Calculations on MgZn4Ga2 (P-1, No. 2) with DFT-r2SCAN yield an unsigned quadrupole coupling constant (QCC) of Ga of 29.5 MHz and a highest nuclear quadrupole resonance frequency of gallium of 15.0 MHz.
With DFT-r2SCAN, we obtain for wadeite-type Rb2ZrSi3O9 an unsigned quadrupole coupling constant (QCC) of Zr of 8.63 MHz, a highest nuclear quadrupole resonance frequency of zirconium of 2.59 MHz, a principal component of the electric field gradient at the silicon site of 3.32 ×10²¹ V/m² and an electric field gradient asymmetry η at the silicon nucleus of 0.93.
Calculations on Cu2ScInO4 (P-3m1, No. 164) with DFT-r2SCAN yield an unsigned quadrupole coupling constant (QCC) of Sc of 22.6 MHz, a highest nuclear quadrupole resonance frequency of scandium of 4.84 MHz, a principal component of the electric field gradient at the indium site of 6.60 ×10²¹ V/m², an electric field gradient asymmetry η at the indium nucleus of 0.00, an unsigned quadrupole coupling constant (QCC) of In of 123 MHz and a highest nuclear quadrupole resonance frequency of indium of 20.5 MHz.
With r2SCAN+rVV10, we obtain for CsSbBr6 (C2/m, No. 12) an unsigned quadrupole coupling constant (QCC) of Sb of 35.1 MHz and a highest nuclear quadrupole resonance frequency of antimony of 10.5 MHz.
With DFT-r2SCAN, we obtain for clinobarylite (BaBe2Si2O7) an unsigned quadrupole coupling constant (QCC) of Be of 0.294 MHz, a highest nuclear quadrupole resonance frequency of beryllium of 0.152 MHz, a principal component of the electric field gradient at the silicon site of 2.40 ×10²¹ V/m² and an electric field gradient asymmetry η at the silicon nucleus of 0.52.
Calculations on Mg2MnSbO6 (P1, No. 1) with r2SCAN+U yield an unsigned quadrupole coupling constant (QCC) of Sb of 138 MHz and a highest nuclear quadrupole resonance frequency of antimony of 41.3 MHz.
Calculations on CuMg2AlSe4 (I-42m, No. 121) with DFT-r2SCAN yield an unsigned quadrupole coupling constant (QCC) of Mg of 1.74 MHz, a highest nuclear quadrupole resonance frequency of magnesium of 0.523 MHz, a principal component of the electric field gradient at the aluminum site of 0.22 ×10²¹ V/m², an electric field gradient asymmetry η at the aluminum nucleus of 0.00, an unsigned quadrupole coupling constant (QCC) of Al of 0.762 MHz and a highest nuclear quadrupole resonance frequency of aluminum of 0.229 MHz.
With DFT-r2SCAN, we obtain for Sr2MgAu3In4 (P-4m2) an unsigned quadrupole coupling constant (QCC) of Mg of 4.01 MHz and a highest nuclear quadrupole resonance frequency of magnesium of 1.20 MHz.
Calculations on Sr2CoReO6 (P21/c, No. 14) with r2SCAN+U yield an unsigned quadrupole coupling constant (QCC) of Co of 98.8 MHz, a highest nuclear quadrupole resonance frequency of cobalt of 20.5 MHz, a principal component of the electric field gradient at the rhenium site of 17.4 ×10²¹ V/m², an electric field gradient asymmetry η at the rhenium nucleus of 0.75, an unsigned quadrupole coupling constant (QCC) of Re of 815 MHz and a highest nuclear quadrupole resonance frequency of rhenium of 225 MHz.
With DFT-r2SCAN, we obtain for Na4TiS4 (P-421c, No. 114) an unsigned quadrupole coupling constant (QCC) of Ti of 10.2 MHz, a highest nuclear quadrupole resonance frequency of titanium of 2.18 MHz, a principal component of the electric field gradient at the sulfur site of 1.24 ×10²¹ V/m², an electric field gradient asymmetry η at the sulfur nucleus of 0.65, an unsigned quadrupole coupling constant (QCC) of S of 2.08 MHz and a highest nuclear quadrupole resonance frequency of sulfur of 1.11 MHz.
Calculations on Cu2Au7Al2 (C2/m, No. 12) with DFT-r2SCAN yield an unsigned quadrupole coupling constant (QCC) of Al of 4.15 MHz and a highest nuclear quadrupole resonance frequency of aluminum of 1.23 MHz.
With DFT-r2SCAN, we obtain for Ag4SeS (P4mm, No. 99) an unsigned quadrupole coupling constant (QCC) of S of 1.42 MHz and a highest nuclear quadrupole resonance frequency of sulfur of 0.710 MHz.
With DFT-r2SCAN, we obtain for TiVMnN (I4mm, No. 107) an unsigned quadrupole coupling constant (QCC) of V of 1.33 MHz, a highest nuclear quadrupole resonance frequency of vanadium of 0.284 MHz, a principal component of the electric field gradient at the manganese site of -1.71 ×10²¹ V/m², an electric field gradient asymmetry η at the manganese nucleus of 0.00, an unsigned quadrupole coupling constant (QCC) of Mn of 13.7 MHz and a highest nuclear quadrupole resonance frequency of manganese of 4.10 MHz.
Calculations on NbCo9Al2 (P4/mmm, No. 123) with DFT-r2SCAN yield an unsigned quadrupole coupling constant (QCC) of Al of 1.22 MHz and a highest nuclear quadrupole resonance frequency of aluminum of 0.366 MHz.
With DFT-r2SCAN, we obtain for LaNi2Al3 (Cmcm, No. 63) an unsigned quadrupole coupling constant (QCC) of Ni of 9.46 MHz and a highest nuclear quadrupole resonance frequency of nickel of 4.81 MHz.
With r2SCAN+rVV10, we obtain for ThSbSe (P4/nmm) an unsigned quadrupole coupling constant (QCC) of Sb of 354 MHz, a highest nuclear quadrupole resonance frequency of antimony of 106 MHz, a principal component of the electric field gradient at the selenium site of -6.16 ×10²¹ V/m² and an electric field gradient asymmetry η at the selenium nucleus of 0.00.
With r2SCAN+rVV10, we obtain for C19H12ClN3O (P-1, No. 2) an unsigned quadrupole coupling constant (QCC) of Cl of 66.9 MHz and a highest nuclear quadrupole resonance frequency of chlorine of 33.5 MHz.
Calculations on Ac2(CN2)Se2 (C2/m, No. 12) with DFT-r2SCAN yield an unsigned quadrupole coupling constant (QCC) of N of 0.627 MHz, a highest nuclear quadrupole resonance frequency of nitrogen of 0.513 MHz, a principal component of the electric field gradient at the selenium site of 0.63 ×10²¹ V/m² and an electric field gradient asymmetry η at the selenium nucleus of 0.03.
Calculations on Ba2Zn3InAl4 (P-4m2) with DFT-r2SCAN yield an unsigned quadrupole coupling constant (QCC) of In of 191 MHz and a highest nuclear quadrupole resonance frequency of indium of 31.9 MHz.
With DFT-r2SCAN, we obtain for zircon terbium vanadate an unsigned quadrupole coupling constant (QCC) of O of 1.20 MHz and a highest nuclear quadrupole resonance frequency of oxygen of 0.334 MHz.
Calculations on SrMgAg (Pnma) with DFT-r2SCAN yield an unsigned quadrupole coupling constant (QCC) of Mg of 1.68 MHz, a highest nuclear quadrupole resonance frequency of magnesium of 0.480 MHz, a principal component of the electric field gradient at the silver site of 6.62 ×10²¹ V/m² and an electric field gradient asymmetry η at the silver nucleus of 0.94.
With r2SCAN+rVV10, we obtain for NiCoP2S6 (C2, No. 5) an unsigned quadrupole coupling constant (QCC) of Co of 114 MHz, a highest nuclear quadrupole resonance frequency of cobalt of 24.4 MHz, a principal component of the electric field gradient at the phosphorus site of -1.31 ×10²¹ V/m² and an electric field gradient asymmetry η at the phosphorus nucleus of 0.13.
Calculations on Cs2PtBr4Cl2 (I4/mmm, No. 139) with r2SCAN+rVV10 yield an unsigned quadrupole coupling constant (QCC) of Br of 427 MHz, a highest nuclear quadrupole resonance frequency of bromine of 214 MHz, a principal component of the electric field gradient at the chlorine site of 26.8 ×10²¹ V/m², an electric field gradient asymmetry η at the chlorine nucleus of 0.00, an unsigned quadrupole coupling constant (QCC) of Cl of 53.0 MHz and a highest nuclear quadrupole resonance frequency of chlorine of 26.5 MHz.
Calculations on cobalt niobate (C2/m, No. 12) with r2SCAN+U yield an unsigned quadrupole coupling constant (QCC) of Nb of 57.2 MHz and a highest nuclear quadrupole resonance frequency of niobium of 9.28 MHz.
With DFT-r2SCAN, we obtain for AgHgRhCl6 (P-31c) an unsigned quadrupole coupling constant (QCC) of Cl of 33.9 MHz and a highest nuclear quadrupole resonance frequency of chlorine of 19.1 MHz.
With r2SCAN+rVV10, we obtain for CaLaRh (P3m1, No. 156) an unsigned quadrupole coupling constant (QCC) of La of 1.87 MHz, a highest nuclear quadrupole resonance frequency of lanthanum of 0.402 MHz, a principal component of the electric field gradient at the rhodium site of -0.57 ×10²¹ V/m² and an electric field gradient asymmetry η at the rhodium nucleus of 0.00.
Calculations on ScZr2Zn (Immm) with DFT-r2SCAN yield an unsigned quadrupole coupling constant (QCC) of Zr of 34.9 MHz, a highest nuclear quadrupole resonance frequency of zirconium of 10.1 MHz, a principal component of the electric field gradient at the zinc site of -1.08 ×10²¹ V/m², an electric field gradient asymmetry η at the zinc nucleus of 0.92, an unsigned quadrupole coupling constant (QCC) of Zn of 3.19 MHz and a highest nuclear quadrupole resonance frequency of zinc of 0.854 MHz.
With DFT-r2SCAN, we obtain for Cs2Sb2B2O7 (P-3m1, No. 164) an unsigned quadrupole coupling constant (QCC) of Sb of 409 MHz, a highest nuclear quadrupole resonance frequency of antimony of 123 MHz, a principal component of the electric field gradient at the boron site of 0.059 ×10²¹ V/m², an electric field gradient asymmetry η at the boron nucleus of 0.00, an unsigned quadrupole coupling constant (QCC) of B of 0.058 MHz and a highest nuclear quadrupole resonance frequency of boron of 0.029 MHz.
With r2SCAN+U, we obtain for Ca2NiCoSi4O12 (C2, No. 5) an unsigned quadrupole coupling constant (QCC) of Co of 102 MHz and a highest nuclear quadrupole resonance frequency of cobalt of 21.5 MHz.
Calculations on CaIr2ZnSi (P4/nmm, No. 129) with DFT-r2SCAN yield an unsigned quadrupole coupling constant (QCC) of Zn of 2.27 MHz, a highest nuclear quadrupole resonance frequency of zinc of 0.682 MHz, a principal component of the electric field gradient at the silicon site of -2.57 ×10²¹ V/m² and an electric field gradient asymmetry η at the silicon nucleus of 0.00.
With DFT-r2SCAN, we obtain for La3ReO6Cl3 (P63/m, No. 176) an unsigned quadrupole coupling constant (QCC) of Re of 3947 MHz, a highest nuclear quadrupole resonance frequency of rhenium of 1184 MHz, a principal component of the electric field gradient at the oxygen site of 6.22 ×10²¹ V/m², an electric field gradient asymmetry η at the oxygen nucleus of 0.99, an unsigned quadrupole coupling constant (QCC) of O of 3.85 MHz and a highest nuclear quadrupole resonance frequency of oxygen of 1.02 MHz.
Calculations on LiBa2AsO (P21/m, No. 11) with r2SCAN+rVV10 yield an unsigned quadrupole coupling constant (QCC) of As of 26.7 MHz, a highest nuclear quadrupole resonance frequency of arsenic of 14.8 MHz, a principal component of the electric field gradient at the oxygen site of -2.04 ×10²¹ V/m², an electric field gradient asymmetry η at the oxygen nucleus of 0.30, an unsigned quadrupole coupling constant (QCC) of O of 1.26 MHz and a highest nuclear quadrupole resonance frequency of oxygen of 0.373 MHz.